DFT results

r²SCAN gives CaCuF5 (space group C2/c) a calculated density of 3.42 g/cm³, an energy above the convex hull of competing phases of 9 meV atom⁻¹ and an atomisation energy per atom of 4.24 eV/atom.
r2SCAN+rVV10 predicts that scheelite-type BaMoO4 (space group I41/a) has a calculated density of 4.99 g/cm³, an energy above the convex hull of competing phases of -90 meV atom⁻¹ and an atomisation energy per atom of 6.04 eV/atom. Experimentally, it has a density of 4.975 g/cm³ (298 K).
r²SCAN gives LiTm7Ta8C16 (space group P-1) a calculated density of 11.64 g/cm³, an energy above the convex hull of competing phases of 88 meV atom⁻¹ and a N(EF) of 0.26 per eV per atom.
r2SCAN+rVV10 predicts that CdRu15C64O64 (space group C2/m) has a calculated density of 2.56 g/cm³, an energy above the convex hull of competing phases of 265 meV atom⁻¹ and an atomisation energy per atom of 6.07 eV/atom.
r2SCAN+rVV10 predicts that MgCdSn2As4 (space group I-4) has a calculated density of 5.06 g/cm³, an energy above the convex hull of competing phases of 0 meV atom⁻¹ and an atomisation energy per atom of 3.08 eV/atom.
r2SCAN+rVV10 predicts that BiGeTe3 (space group P-31m) has a calculated density of 6.48 g/cm³, an energy above the convex hull of competing phases of -26 meV atom⁻¹ and an atomisation energy per atom of 3.01 eV/atom.
r²SCAN gives RuTeSe (space group P213) a calculated density of 8.53 g/cm³, an energy above the convex hull of competing phases of 16 meV atom⁻¹ and an atomisation energy per atom of 4.14 eV/atom.
r²SCAN gives hexagonal α-Al2S3 (spin-restricted) a calculated density of 2.28 g/cm³ and an atomisation energy per atom of 4.45 eV/atom. Measurements on Al2S3 (P61) find a density of 2.37 g/cm³ and a cohesive energy of 4.59 eV per atom (heats of formation).